Computed values

crystal, case, functional, remark, isotropic hyperfine parameter a for ²⁷Al [MHz], ²⁷Al anisotropic hyperfine constant b (A∥ = a + 2b) [MHz]
wurtzite AlN, "germanium-silicon pair (Ge(Al)–Si(Al)), charge -1, spin 1/2, about Cs symmetry, nucleus: Al with 4 N at 1.87 to 1.92 Å, 2.86 Å from the atom with the most spin, mean of 2 alike", DD-PBE0 on HSE06 geometries, this charge is never the stable one; the isotropic part lacks core polarization, -6.26, 3.18